Computed values

the transition state for diffusion of O into the N-terminated ε-TaN(10-11) surface, the most weakly bound atom of an adsorbed layer of 9.5 O atoms/nm² (8 per cell), with the others left on the surface, between its most stable site on the surface and that up to 2.15 Å deep by rev-vdW-DF2 (remark: the layer reconstructs the surface, and other reconstructions may be lower; the highest saddle may be that of a move along the surface; the saddle leads to a state with a displaced host atom) -> perpendicular height of oxygen measured from the outermost atoms of the clean surface 1.83 Å, O–Ta nearest-neighbour distance 1.75 Å, d(O–O) to the nearest other atom of the adlayer 2.84 Å, Bader effective charge of O -0.87 e
transition state for diffusion of O into the Ni-terminated δ-Ni2Si(100) surface, axes b < a < c, the most weakly bound atom of an adsorbed layer of 9.6 O atoms/nm² (5 per cell), with the others left on the surface, between its most stable site on the surface and that up to 2.15 Å deep by rev-vdW-DF2 (remark: magnetic, but relaxed without spin; the highest saddle may be that of a move along the surface; the saddle leads to a state with another adatom moved) -> perpendicular height of oxygen measured from the outermost atoms of the clean surface 0.36 Å, O–Si nearest-neighbour distance 1.70 Å, O–Ni nearest-neighbour distance 2.00 Å, d(O–O) to the nearest other atom of the adlayer 2.49 Å, Bader effective charge of O -1.24 e